Simulation summary

Q: What does r2SCAN+rVV10 give for the reaction Zr* + 4 F* + CH3CN(g) → Zr vacancy + ZrF4(CH3CN)(g) at a top Zr atom (originally bonded to 6 F; already out on the surface, 6.4 Å from its lattice site) on fluorinated monoclinic ZrO2(-111), with 18.0 F per nm² (in a rebuilt form of the surface, 1.33 nm² cell) (remark: not checked against measurements; the surface has many rebuilt forms, and lower ones may exist; the surface is metastable, as it has a lower form)?
A: The overall energy of reaction per atom etched is 1.72 eV.

Task: estimate the PBEsol + non-self-consistent spin-orbit coupling on rescaled r2SCAN geometries result for a free-standing 1.56 nm diameter [001] nanowire of ZrSi2 [Cmcm] (42 atoms per repeat, as Zr14Si28) (remark: partly reconstructed from the ideal cut).
Answer: g(E_F), electronic density of states per atom at the Fermi level 0.556 states/(eV atom)

Q: What does ωB97X-D3(BJ) give for the gas-phase reaction MoOCl4 + Si(NH2)(OSiH3)3 → MoO(NH2)Cl3 + SiCl(OSiH3)3 (second reactant: a molecular model of an amino group on oxide; surface modeled: silicon oxynitride)?
A: The reaction entropy change ΔS at 298 K and a pressure of 1 bar is 19.0 J/(mol K).

Q: What does LAK on r2SCAN geometries give for a hydroxyl's O at an O vacancy holding two H (charge +2) in amorphous In-Zn mixed oxide with a molar In-to-Zn ratio of 2:1 (remark: such values missed their lab check; a learned potential made the glass; some sites include a lasting rearrangement of the glass)?
A: The average absolute ¹⁷O quadrupole coupling constant C_Q for 8 sites is 5.59 MHz, the minimum magnitude of the ¹⁷O quadrupolar coupling constant C_Q over 8 sites is 3.17 MHz, the largest absolute ¹⁷O quadrupole coupling constant C_Q among 8 sites is 6.61 MHz and the standard deviation (1σ) of the magnitude of the ¹⁷O quadrupolar coupling constant C_Q over 8 sites is 1.22 MHz.

Q: What does rev-vdW-DF2 give for Ir in place of one Rh atom 0.5 Å below the Si-terminated MnP-type RhSi(011) surface (axes b < a < c)?
A: The height of Ir relative to the top atomic plane of the clean surface is -0.54 angstrom, the Ir displacement from the ideal lattice site is 0.03 angstrom, the shortest d(Ir–Si) is 2.36 angstrom, the shortest d(Ir–Rh) is 2.81 angstrom, the Bader effective charge of Ir is -1.35 e and the maximum atomic displacement d_max in the host is 0.04 angstrom.

Task: estimate the ωB97M-V/SMD//B3LYP-D4 result for the fourth transition state in the aqueous cleavage of the Si-N bond of Si(NHSiH3)F2-NHSiH3 (a cluster model of silicon nitride) by HF2⁻ (3 further explicit waters, etchant at 1 mol/L, associative path; at this point: Si-N breaks and H transfer).
Answer: Si(central)–N(leaving) Wiberg index 0.12, q_IAO(central Si) 1.94 e and q_IAO(leaving N) -0.99 e

Q: What does PBEsol ΔSCF on r2SCAN+rVV10 geometries give for a Ti atom (in ClTi; bonded to Cl, and to 4 W of the surface) of the adsorbed product of the step TiCl2* → TiCl* + Cl* (earlier: TiCl4 dissociates at its bond to Cl, then the fragment gives Cl to the face) on bare W(110) (coverage 0.88 per nm²) (remark: not checked against measurements; the product may have lower forms; less sure for a transition metal in a compound)?
A: The XPS chemical shift of Ti 2p3/2 vs. Ti bonded to 4 Cl in TiCl4(g) (adsorbate-free surface work function added) is -5.77 eV.

Task: estimate the ωB97M-V/SMD//B3LYP-D4 result for the first transition state in the aqueous cleavage of the Si-C bond of SiF3-CH3 (a cluster model of a low-k organosilicate) by water (1 further explicit water, in pure water, associative path; at this point: Si-O forms) (remark: a structure keeps a stray imaginary mode).
Answer: Si(central)–C(leaving) Wiberg index 0.83, q_IAO(central Si) 1.97 e, q_IAO(leaving C) -0.94 e and WBI(Si–O, forming) 0.22

Q: What does RPBE at r2SCAN's lattice give for the (Va_B + Si_B) complex in c-BN (charge 0, Cs symmetry, atom: the defect's Si, with 4 N as neighbours)?
A: The Einstein frequency along the stiffest axis (all other atoms fixed) is 713 cm^-1.

Task: estimate the optB88-vdW//rev-vdW-DF2 result for CoH(PF3)4 adsorbed on Co/Si-terminated CoSi(100) precovered with 6.4 Cl per nm² (1.56 nm² cell) (remark: the same calculation in rev-vdW-DF2 missed its lab check on clean surfaces).
Answer: adsorption energy, with more negative values meaning stronger binding -0.74 eV and shift in adsorption energy vs. the clean surface (positive if weaker) 0.21 eV

Task: estimate the B3LYP-D4/C-PCM result for the intermediate in the aqueous cleavage of the Si-O bond of Si(CH3)F2-OSiH3 (a cluster model of a low-k organosilicate) by F⁻ (3 further explicit waters, etchant at 1 mol/L, associative path; at this point: adduct).
Answer: interatomic distance r(Si-O) for the bond to the departing group 1.666 angstrom

Q: What does DD-r2SCAN give for the (N_Ge + Al_Ge) complex in diamond-cubic Ge [Fd-3m] (in its lowest form at each charge)?
A: The lowest eigenvalue of the elastic dipole tensor in charge state -2, with the Fermi level at the VBM (positive for lattice expansion) is -14.9 eV, the intermediate principal value of the elastic dipole tensor (positive = expansive) for charge state -2, Fermi level at the VBM is -14.2 eV and the largest eigenvalue of the defect force-dipole tensor at charge -2, with the Fermi level at the valence band edge (positive when the defect expands the lattice) is 4.7 eV.